Simulation summary

Calculations on FeAg3F7 in Cmmm, orthorhombic with DFT-HSE06 yield a largest spin moment on one atom of 4.353 μB.
Calculations on BeCdHgTe3 in P3m1, trigonal with MACE-MPA-0 (machine-learned potential) yield a volume of 32 Å³/atom.
Calculations on ilmenite-type CuVO3 in R-3, rhombohedral with GLLB-SC yield a calculated smallest direct gap of 1.388 eV.
Calculations on Bi2YS4Cl in C2/m, monoclinic (under 1.5 GPa) with DFT-HSE06 yield a calculated band gap of 2.5 eV.
With r²SCAN+D3(BJ), we obtain for Ti2Pt3S4Se6 in P3m1, trigonal (under 4 GPa) a change in volume of -8.373 %.
With DFT-PBEsol, we obtain for V4O9 in Pnma, orthorhombic ([010] axis strained by +1.5%, remaining dimensions unchanged) a net magnetic moment of 0.1 μB/atom.
Calculations on Ag6Pd2Sn3Sb in Pmm2 with vdW-DF-cx (remark: doubtful: it includes the strain energy of another functional's geometry) yield a formation energy of 0.2 eV/atom.
Calculations on Fe7Co2 in P-3m1 with PET-OMat-S (machine-learned potential) yield a formation energy of 0.0 eV/atom.